- monoclinic Na3ScCr2Te6 (space group C2/m, no. 12): r2SCAN+rVV10 volume 26.8 Å³ per atom
- Pt9ZnGa2 (space group P4/mmm): DFT-r2SCAN volume 14.9 Å³ per atom
- hexagonal FeZn15 (space group P-6m2, no. 187): DFT-r2SCAN volume 13.8 Å³ per atom
- orthorhombic CaMg2Rh (space group Pnma, no. 62): DFT-r2SCAN volume 21.8 Å³ per atom
- Sc4ZrCo (space group C2/m): DFT-r2SCAN volume 21.4 Å³ per atom
- monoclinic RbLiPbO2 (space group C2/m, no. 12): r2SCAN+rVV10 volume 19.1 Å³ per atom
- monoclinic Ag6TeSe2 (space group C2/c, no. 15): DFT-r2SCAN volume 22.0 Å³ per atom
- tetragonal Rb3CdBr5 (space group I4/mcm, no. 140): r2SCAN+rVV10 volume 35.0 Å³ per atom
- monoclinic Tb8Rh5C12 (space group C2/m, no. 12): DFT-r2SCAN volume 14.7 Å³ per atom
- orthorhombic YPd6Zn6 (space group Immm, no. 71): DFT-r2SCAN volume 15.2 Å³ per atom
- Gd2YMg3RhIr2 (space group Amm2): DFT-r2SCAN volume 20.6 Å³ per atom
- AgIrCl6 (space group C2): r2SCAN+rVV10 volume 23.6 Å³ per atom
- tetragonal CsRbCd2F6 (space group P4/mmm, no. 123): DFT-r2SCAN volume 17.6 Å³ per atom
- orthorhombic Sc4MgAg3 (space group Pmmm, no. 47): DFT-r2SCAN volume 20.6 Å³ per atom
- C12H8MnN2Se3Sn (space group P-1): r2SCAN+rVV10 volume 14.1 Å³ per atom
- rhombohedral Fr3Ag3Bi2 (space group R-3m, no. 166): r2SCAN+rVV10 volume 39.0 Å³ per atom